Compound & Symmetry & System & Functional & Remark & Result & experiment \\
\hline
Sn$_3$Ge$_4$C$_3$ & Cm & - & GGA-PBEsol & doubtful: it includes the strain energy of another functional's geometry & formation energy 0.62 eV per atom & - \\
baddeleyite-type TiO2 & P21/c & (001) surface, 5.0 Å film & DFT-LDA & doubtful: it includes the strain energy of another functional's geometry & surface energy 1.13 J/m² & TiO2 (rutile, P42/mnm): mean surface energy = 2.2 J/m² (surface enthalpy) \\
ordered ZnTe$_{0.5}$Se$_{0.25}$S$_{0.25}$ & P$\bar{4}$2m & - & Stillinger-Weber (force field) & - & shear modulus (Hill average) 32.84 GPa; Young's modulus (Hill average) 86.93 GPa; highest zone-centre vibration of the computed cell 406.9 cm⁻¹; energy of mixing from Zn4Te3Se and Zn4SeS3 in the P-43m structure 21.89 meV/atom; Poisson's ratio (Hill average) 0.324; longitudinal speed of sound in a polycrystal 4.907 km/s & - \\
GeHfN$_2$O & Cm & - & GGA-PBE & - & density 6.085 g/cm³; mean distance to the nearest neighbour 1.872 Å; lattice constant a 5.681 Å; lattice constant b 10.38 Å; lattice constant c 5.536 Å; β of the conventional cell 99.14 ° & - \\